Computed values

crystal	space group	functional	formation energy from the elements [eV per atom]
Fe4 K3 O16 P4	P1	DFT-r2SCAN	-2.16
K2NaVF6	Fm-3m	DFT-r2SCAN	-3.22
Mn1 Na1 O2	Cmc2$_1$	DFT-PBEsol	-1.70
Cs1 Fe1 O2	Pnma	r²SCAN+U	-1.78